At the HSE06 on r2SCAN+rVV10 geometries level, a free-standing (011) film of 8 cation layers cut from monoclinic (P21/c) HfO2 (at +3% biaxial strain, bare) (remark: not checked against measurements; the k-mesh can miss a band edge) shows an E_vac − E_CBM(bulk) averaged over both faces of 1.31 eV. At the r2SCAN+rVV10 level, an m-ZrO2 (010) slab in vacuum (P21/c, 6 cation layers) (2 HF adsorbed on each surface per 27 Å² cell) (remark: not checked against measurements; sensitive to the arrangement of H; the k-mesh can miss a band edge) shows an E_vac − E_CBM(bulk) averaged over both faces of 3.46 eV.